Calculated properties

trigonal CSi5 (space group P3m1) was studied in AM05+SOC, where its density of states within about 0.2 eV of the Fermi energy equals 0.108 states/eV per atom. hexagonal TaNb2N3 (space group P-6m2) (under biaxial strain of -1.5% in the (0001) plane) was studied in r²SCAN, where its density of states within about 0.2 eV of the Fermi energy equals 0.060 states/eV per atom, its strain energy equals 12.78 meV/atom and its average of the two in-plane principal stresses (tension taken as positive) equals -12.56 GPa. Li2ReMoO6 (space group R-3) was studied in PBE, where its density of states within about 0.2 eV of the Fermi energy equals 0.452 states/eV per atom. MnCo (space group P-6m2) (+1.5% uniaxial strain along [0001]) was studied in LDA (VWN), where its density of states within about 0.2 eV of the Fermi energy equals 1.339 states/eV per atom and its avg. Fermi velocity vF equals 3.166 10⁵ m/s.